Simulation summary

[GW (G₀W₀@PBEsol)] wolframite-type gallium niobate, (010) face, slab thickness = 11.1 Å: theoretical minimum direct energy gap = 4.727 eV
[DFT-PBEsol] Cu2BSe3 (space group Cmc2_1, No. 36): volume per atom = 18 Å³/atom